DFT results

| Crystal | Space group | Case | Functional | Result |
|---|---|---|---|---|
| tetragonal intermetallic LaPdZnGa2 | I-4m2, tetragonal | - | DFT-r2SCAN | lattice parameter along the a axis 4.375 Å; c lattice constant 10.24 Å; crystallographic density Dx 7.623 g/cm³; avg. NN distance rNN 2.695 Å; minimum distance between any two atoms 2.522 Å |
| orthorhombic yttrium orthovanadate | Cmcm, orthorhombic | lead incorporated on the yttrium sublattice (Pb_Y), 1 in 6 | DFT-r2SCAN | lattice parameter along the a axis 5.805 Å; unit-cell edge length b 8.674 Å; c lattice constant 7.183 Å; average distance from the impurity site to the 6 nearest atoms 2.351 Å; per-atom volume change ΔV/V0 1.070 % |